{"formula": "Bi2YNa3S6", "sg": "C2/m", "xc": "r²SCAN", "effective mass of electrons along the crystallographic b axis [m₀]": 0.41, "conduction-band effective mass along a [m₀]": 0.41, "effective electron mass along c* [m₀]": 26}
{"formula": "CuHf4N2", "sg": "Cmcm", "xc": "r²SCAN", "mean net atomic charge of Hf from Bader analysis [e]": 1.47, "mean net atomic charge of Cu from Bader analysis [e]": -1.87, "mean net atomic charge of N from Bader analysis [e]": -2.01}
{"formula": "RbBSe3", "sg": "P21/c", "xc": "r2SCAN+rVV10", "pressure derivative of the band gap [meV/GPa]": -35.6, "computed bandgap volume deformation potential αV [eV]": 0.65, "computed volume deformation potential of the minimum direct band gap [eV]": -0.08, "bulk modulus [GPa]": 18.3}
{"formula": "C4H12CuN8", "sg": "P-1", "xc": "HSE", "computed band gap [eV]": 3.03}